tetragonal Na2Zn2CSe (P4mm) by PET-OMat-S (machine-learned potential) => G_H 13.15 GPa, Young's modulus E in the Hill approximation 35.76 GPa, C11 90.60 GPa, C12 46.86 GPa, C13 12.31 GPa, C33 71.02 GPa
monoclinic HfGe2SiO8 (P2) by PBE => volume per atom 10 Å^3/atom
wurtzite GeC (P63mc), initial structure: wurtzite by GFN1-xTB (tight binding) => theoretical bandgap 3.0 eV
cubic RbCdCl3 (Pm-3m) by PW91 => G_H 13.27 GPa, Young's modulus E in the Hill approximation 34.81 GPa, C11 55.57 GPa, C12 18.32 GPa, C44 10.55 GPa
Mg4MnO5 (R-3m), +0.8% uniaxial strain along [0001] by PBE => unit-cell parameter a 3.030 Å, cell parameter along the c axis 37.61 Å, density 3.868 g/cc, avg. NN distance r_NN 2.141 Å, shortest center-to-vertex distance in the Mg coordination polyhedron 2.123 Å, maximum first-shell bond length around magnesium 2.140 Å
hexagonal SrLiSn (P63/mmc), (0001)-plane biaxial strain: +0.5% by PBEsol => strain energy 0.248 meV/atom, average in-plane stress (tensile positive) 0.421 GPa
Fe2Zn2OF6 (Fd-3m) by PBE+U => unit-cell parameter a 10.18 Å
BiSbTe3, isolated sheet, +1.6% in-plane biaxial strain by PBE0@PBE => theoretical bandgap 1.6 eV
monoclinic In2Al2BAs5 (Cm), (001)-plane biaxial strain: -3% by RPBE => theoretical bandgap 0.4 eV
Ir by r²SCAN => DOS within ~0.2 eV of E_F 0.887 states/eV per atom, average band velocity magnitude at E_F 8.043 10⁵ m/s
Ba2SrMn3O9 (P63/mmc) by PBE+U => unit-cell parameter a 5.624 Å, cell parameter along the c axis 13.72 Å
TaSiCSn (Pmm2), -1.6% biaxial strain in the (001) plane by PBEsol => DOS within ~0.2 eV of E_F 0.482 states/eV per atom, average band velocity magnitude at E_F 4.264 10⁵ m/s, average in-plane stress (tensile positive) -4.076 GPa
rhombohedral SrZrO2 (R3m) by vdW-DF-C09 => E_form -2.7 eV per atom
tetragonal Ba3Sn2TiO9 (P4/mmm) by PBEsol => directional harmonic mean hole mass ⟨1/m_h*⟩⁻¹ 1.387 m₀
trigonal Pt6GeSi2 (P31m), (0001)-plane biaxial strain: +1.5% by PBEsol (remark: doubtful: the cell's symmetry or starting geometry may have kept it from a lower structure) => cell parameter along the c axis 3.415 Å, density 16.27 g/cc, avg. NN distance r_NN 2.437 Å, shortest center-to-vertex distance in the Si coordination polyhedron 2.370 Å, maximum first-shell bond length around silicon 2.370 Å, strain perpendicular to the (0001) plane -2.212 %
Ni4GeSi3 (R3) by LDA => E_form -0.4 eV per atom
CrTaS4 (P-6m2), +3% biaxial strain in the (0001) plane by r²SCAN => theoretical bandgap 0.0 eV
trigonal Ga3N2P (P3m1) by PET-OMat-S (machine-learned potential) => E_form -0.3 eV per atom
orthorhombic ordered W0.25Mo0.75Te2 (Pmm2), uniaxial [100] strain of +1%, laterally clamped by HSE06@PBE => theoretical minimum direct energy gap 1.274 eV
rock-salt BaS (Fm-3m), uniaxially strained by -2% along [001] by GW (G₀W₀@PBE) => theoretical bandgap 3.3 eV [lab value: unstrained BaS (rock salt, Fm-3m): band gap 3.8 eV (indirect)]
FePS3 (C2/m), +1.2% biaxial strain in the (001) plane by LDA (remark: not the ground state; doubtful: it relaxed to a cell whose proportions differ from the given one's by over 8%) => magnetization M 0.0 μB per atom
trigonal Ca2SbCl (P3m1) by PBEsol => theoretical minimum direct energy gap 1.370 eV
trigonal PbSi4C5 (P3m1) by PBEsol (remark: doubtful: the gap is so narrow that the bands may be crossed or inverted) => theoretical bandgap 0.1 eV
α-Na2MoO4, (111)-plane biaxial strain: +0.75% by PBE => strain energy 0.311 meV/atom, average in-plane stress (tensile positive) 0.681 GPa